DFT results

CeCuSi (P63/mmc); r²SCAN; bulk modulus: 79 GPa
Ca5MgGa6 (Immm); r²SCAN; bulk modulus: 44 GPa